Simulation summary

According to PBEsol, In4P3Sb (space group P-43m) has an empirical Vickers hardness estimate of 4.159 GPa, a polycrystalline P-wave velocity of 4.331 km/s, a transverse wave speed cT in a polycrystalline solid of 2.329 km/s and an elastic Debye temperature θD of 256.3 K.
At the GFN1-xTB (tight binding) level, InN (space group F-43m) shows an empirical Vickers hardness estimate of 4.651 GPa, a polycrystalline P-wave velocity of 4.393 km/s, a transverse wave speed cT in a polycrystalline solid of 2.239 km/s and an elastic Debye temperature θD of 288.2 K. When InN (P63mc) is measured, the Debye temperature is 660 K (calorimetric, fit over narrow temperature range, heat capacity Debye fit). When InN (wurtzite, P63mc) is measured, the Knoop hardness is 1140 kgf/mm².
At the PBEsol level, B4PN3 (space group P-43m) shows an empirical Vickers hardness estimate of 40.26 GPa, a polycrystalline P-wave velocity of 13.93 km/s, a transverse wave speed cT in a polycrystalline solid of 8.966 km/s and an elastic Debye temperature θD of 1513 K.
At the PET-OMAD-S (machine-learned potential) level, ordered In₀.₇₅Ga₀.₂₅Sb (space group #215) shows an empirical Vickers hardness estimate of 3.221 GPa, a polycrystalline P-wave velocity of 3.533 km/s, a transverse wave speed cT in a polycrystalline solid of 1.940 km/s and an elastic Debye temperature θD of 200.7 K.
According to PBEsol, AlB₃N₄ (space group #8) has an empirical Vickers hardness estimate of 33.38 GPa, a polycrystalline P-wave velocity of 13.28 km/s, a transverse wave speed cT in a polycrystalline solid of 8.041 km/s and an elastic Debye temperature θD of 1383 K.
At the PET-OMAD-S (machine-learned potential) level, zinc-blende InP shows an empirical Vickers hardness estimate of 4.776 GPa, a polycrystalline P-wave velocity of 4.709 km/s, a transverse wave speed cT in a polycrystalline solid of 2.577 km/s and an elastic Debye temperature θD of 291.0 K. Measurements on it find a Knoop hardness of 535 kgf/mm² (zincblende, 300 K), a longitudinal speed of sound of 5.13 km/s, a transverse speed of sound of 3.1 km/s (zincblende, 300 K) and a Debye temperature of 321 K (zincblende, 300 K).
According to r²SCAN, Al₃N₂P (space group #156) has an empirical Vickers hardness estimate of 11.18 GPa, a polycrystalline P-wave velocity of 9.010 km/s, a transverse wave speed cT in a polycrystalline solid of 5.037 km/s and an elastic Debye temperature θD of 705.1 K.
According to PBE, cubic InAs (space group #216) has an empirical Vickers hardness estimate of 3.810 GPa, a polycrystalline P-wave velocity of 3.929 km/s, a transverse wave speed cT in a polycrystalline solid of 2.179 km/s and an elastic Debye temperature θD of 233.5 K. As measured, it has a Knoop hardness of 381 kgf/mm² (300 K), a longitudinal speed of sound of 4.35 km/s, a transverse speed of sound of 2.35 km/s and a Debye temperature of 249 K (bulk value).